Computed values

| formula | symmetry | system | theory | remark | work function [eV] |
|---|---|---|---|---|---|
| YHf2N3 | - | (11-20) film, about 10 Å thick (on the ordered crystal's own axes), with Sc for the outermost Y | DFT-HSE06 | - | 2.71 |
| hexagonal Ti3AsSe3 | P63/m | (10-10) slab, slab thickness = 8.5 Å | DFT (LDA) | - | 4.60 |
| TiRuSi | Pnma | (010) surface, 7.9 Å film | DFT-HSE06 | - | 4.68 |
| VPd5 | Cmmm | (010) surface, 22.8 Å film | MS-PBEl | - | 4.60 |
| hexagonal InAu2Sb | P-6m2 | (11-20) slab, slab thickness = 8.6 Å | sX-LDA | - | 4.70 |
| monoclinic NbWTe4 | Cm | sheet, 1-layer-thick film | vdW-DF2 | doubtful | 5.05 |
| Rh6Al2B | Fm-3m | (111) surface, 13.5 Å film | DFT-PBEsol | - | 5.01 |
| SrMg2Rh | Cmcm | (001) surface, 4.0 Å film | SOGGA | doubtful | 3.33 |